Simulation summary

Compound	Symmetry	Case	Method	Result
BaSrHf2O6	P4/mmm	-2% uniaxial strain along [001]	SevenNet-l3i5 (machine-learned potential)	volume 14.3 Å³ per atom
Al<sub>2</sub>InP<sub>3</sub>	#25	-	HSE06@PBE	calculated smallest direct gap 2.268 eV
InMgS<sub>2</sub>I	#10	-	PBE+D3(BJ)	mean electron effective mass 0.18 electron masses
AlY<sub>2</sub>LaO<sub>6</sub>	#8	-	DFT-PBE	mean distance from the Al site to its 6 nearest neighbours 2.181 Å